Computed values

Al3Rh5 in Cmmm, biaxial ε∥ = +2%, (010) plane by LDA → density of states N(E) averaged over approximately EF ± 0.2 eV 0.717 states/eV per atom
Ru3AgNi2Pt2 in P1 by SG4 (remark: doubtful: the average over energy may be far from the value at the Fermi level itself, and can even change the other way) → density of states N(E) averaged over approximately EF ± 0.4 eV 1.372 states/eV per atom